Computed values

We ran HSEsol+SOC on a sheet of Bi2Sb2S3Te3 (Pm) (1 layer) and found that its electron effective mass m* is 0.18 m₀.
When an atomically thin sheet of monoclinic Hf2ZrS2Se4 (C2/m, No. 12) (1 layer) is calculated with GLLB-SC (remark: doubtful), the electron effective mass m* is 0.40 m₀.
We ran DFT-r2SCAN on rhombohedral Ba3Be3AsP2H3 (R3, No. 146) and found that its electron effective mass m* is 0.85 m₀.
When an atomically thin sheet of monoclinic HfZrS3Se (C2/m, No. 12) (1 layer) is calculated with DFT (LDA), the electron effective mass m* is 0.36 m₀.
We ran LAK on tetragonal PoGa2Se4 (I4/m, No. 87) and found that its electron effective mass m* is 0.30 m₀.
We ran mBJ on triclinic ordered InTe0.5S2.5 (P1, No. 1) and found that its electron effective mass m* is 1.03 m₀.
We ran HSE12 on AgBi3O4Br2 (Amm2) and found that its electron effective mass m* is 0.43 m₀.
We ran DFT-HSE06 on an atomically thin sheet of monoclinic InTaOBr4 (C2, No. 5) (2 layers) and found that its electron effective mass m* is 0.48 m₀.
We ran TASK on Mg2Ga2S5 (P-3m1) and found that its electron effective mass m* is 0.30 m₀.
We ran N12 on CdMg2Zn2O5 (C2) and found that its electron effective mass m* is 0.27 m₀.
When Na4La2TcReN8 (C2) is calculated with EV93, the electron effective mass m* is 0.90 m₀.
When tetragonal Ba4Bi2S (I4/mmm, No. 139) is calculated with DFT-r2SCAN, the electron effective mass m* is 0.30 m₀.
When a sheet of InSbTe3 (Pnma) (4 layers) is calculated with BEEF-vdW, the electron effective mass m* is 0.31 m₀.
When a sheet of ScPS4 (P-1) (2 layers) is calculated with rVV10 (remark: doubtful: the result may have an error that comes from the set-up or the analysis), the electron effective mass m* is 1.13 m₀.
When tetragonal NaBaAgSnSe4 (I-4, No. 82) is calculated with DFT-r2SCAN, the electron effective mass m* is 0.26 m₀.
When monoclinic Ag2HgGeS3Te (Cm, No. 8) is calculated with r2SCAN+D3(BJ) (remark: doubtful: the gap is so narrow that the bands may be inverted), the electron effective mass m* is 0.10 m₀.